GFN1-xTB (tight binding) predicts that Pb4CdSe5 (space group I4/mmm) has a shear modulus (Hill average) of 28.42 GPa, a Young's modulus (Hill average) of 75.33 GPa, an elastic constant C11 of 134.4 GPa, an elastic constant C12 of 103.2 GPa, an elastic constant C13 of 28.51 GPa and an elastic constant C33 of 96.61 GPa.